First-principles data

| compound | symmetry | system | method | remark | result |
|---|---|---|---|---|---|
| TlGaF6 | R-3 | Si substituting for Ga, 1 in 4 | PBEsol+D3(BJ) | doubtful | total spin moment per cell 0.346 Bohr magnetons; largest atomic spin magnetic moment 0.041 Bohr magnetons |
| tetragonal Sr3AlO4F | #140 | Cd dopant on an Al site (Cd_Al), site fraction 1/4 | PBEsol | - | total spin moment per cell 1 Bohr magnetons; largest atomic spin magnetic moment 0.122 Bohr magnetons |
| ilmenite-type calcium stannate | - | K dopant on a Ca site (K_Ca), site fraction 1/6 | PBEsol | - | total spin moment per cell 1 Bohr magnetons; largest atomic spin magnetic moment 0.194 Bohr magnetons |
| trigonal SrBi2O6 | #162 | neutral Sr-on-Bi antisite (Sr_Bi), supercell size: 27 atoms | WC | - | total spin moment per cell 3 Bohr magnetons; largest atomic spin magnetic moment 0.431 Bohr magnetons |
| tetragonal Rb2LaNb2O7Cl | #123 | N dopant on an O site (N_O) (6-fold site), doped with 7.14% nitrogen | PBEsol | - | total spin moment per cell 1 Bohr magnetons |
| RbScGeBr6 | P312 | Ti substituting for Sc, 1 in 6 | r2SCAN | - | total spin moment per cell 1 Bohr magnetons; largest atomic spin magnetic moment 0.923 Bohr magnetons |
| orthorhombic UCoO4 | #74 | Fe dopant on a Co site (Fe_Co), site fraction 1/4 | TASK | doubtful: the moment doesn't fit the electron count, so bands are partly filled on this k-mesh | total spin moment per cell 14.21 Bohr magnetons; largest atomic spin magnetic moment 4.039 Bohr magnetons |
| monoclinic PtTeCl2 | #11 | Sb dopant on a Pt site (Sb_Pt), site fraction 1/8 | r2SCAN+rVV10 | - | total spin moment per cell 1 Bohr magnetons; largest atomic spin magnetic moment 0.156 Bohr magnetons |
| monoclinic InGa3Al2N6 | #5 | Si dopant on a N site (Si_N) (site 1 of 3), site fraction 1/18 | AK13 | - | total spin moment per cell 0.996 Bohr magnetons; largest atomic spin magnetic moment 0.220 Bohr magnetons |
| calcium metagermanate perovskite | #62 | As dopant on an O site (As_O) (5-fold site), site fraction 1/24 | PBEsol | - | total spin moment per cell 1 Bohr magnetons; largest atomic spin magnetic moment 0.343 Bohr magnetons |
| tetragonal PdNiCu | #107 | neutral Cu monovacancy (V_Cu), supercell size: 27 atoms | r2SCAN | doubtful | total spin moment per cell 8.295 Bohr magnetons |
| corundum-type indium sulfide | - | Ag dopant on an In site (Ag_In), site fraction 1/16 | LDA | - | total spin moment per cell 1.999 Bohr magnetons; largest atomic spin magnetic moment 0.326 Bohr magnetons |
| rhombohedral Te4O9 | #148 | As dopant on a Te site (As_Te) (6-fold site), site fraction 1/8 | CAM-B3LYP | doubtful | total spin moment per cell 0.250 Bohr magnetons; largest atomic spin magnetic moment 0.021 Bohr magnetons |
| rhombohedral Be2BO3F | #167 | H dopant on an O site (H_O), site fraction 1/18 | PBEsol | - | total spin moment per cell 1 Bohr magnetons; largest atomic spin magnetic moment 0.043 Bohr magnetons |
| orthorhombic La3NbO7 | #63 | Ca dopant on a La site (Ca_La) (4-fold site), doped with 8.33% calcium | r2SCAN | - | total spin moment per cell 1 Bohr magnetons; largest atomic spin magnetic moment 0.118 Bohr magnetons |
| chalcopyrite CuBS2 | - | Ti dopant on a Cu site (Ti_Cu), site fraction 1/10 | PBEsol | - | total spin moment per cell 2.926 Bohr magnetons; largest atomic spin magnetic moment 1.434 Bohr magnetons |
| monoclinic WAlO4 | #12 | Sb dopant on a W site (Sb_W), site fraction 1/6 | PBEsol | doubtful | total spin moment per cell 0.450 Bohr magnetons; largest atomic spin magnetic moment 0.068 Bohr magnetons |
| cubic double perovskite Ba2UZnO6 | - | neutral U monovacancy (V_U), supercell size: 40 atoms | LDA+U | doubtful: the moment doesn't fit the electron count, so bands are partly filled on this k-mesh | total spin moment per cell 0.670 Bohr magnetons; largest atomic spin magnetic moment 0.044 Bohr magnetons |
| monoclinic Li2YBiTe4 | #10 | neutral Li-on-Te antisite (Li_Te) (next to 2 Bi, 3 Li and 1 Y), supercell size: 32 atoms | r2SCAN | - | total spin moment per cell 1 Bohr magnetons; largest atomic spin magnetic moment 0.217 Bohr magnetons |
| orthorhombic ordered Mg0.5Zn0.5O | #26 | neutral Mg monovacancy (V_Mg) (site 1 of 2), supercell size: 32 atoms | MS0 | - | total spin moment per cell 2 Bohr magnetons; largest atomic spin magnetic moment 0.447 Bohr magnetons |
| rhombohedral Cs2RbK2CuSb2 | #166 | neutral Rb monovacancy (V_Rb), supercell size: 32 atoms | revPBE0 | - | total spin moment per cell 1 Bohr magnetons; largest atomic spin magnetic moment 0.075 Bohr magnetons |
| 8H-silicon carbide | - | In dopant on a Si site (In_Si) (site 3 of 4), doped with 12.5% indium | vdW-DF-cx | doubtful | total spin moment per cell 0.210 Bohr magnetons; largest atomic spin magnetic moment 0.145 Bohr magnetons |
| rhombohedral Ba6Ni5O15 | #155 | Mg dopant on a Ni site (Mg_Ni) (site 3 of 3), site fraction 1/5 | r2SCAN | - | total spin moment per cell 0.001 Bohr magnetons; largest atomic spin magnetic moment 0.001 Bohr magnetons |
| orthorhombic NaLi2AsO4 | #31 | P dopant on an O site (P_O) (site 2 of 3), site fraction 1/16 | r2SCAN+D3(BJ) | - | total spin moment per cell 1 Bohr magnetons; largest atomic spin magnetic moment 0.414 Bohr magnetons |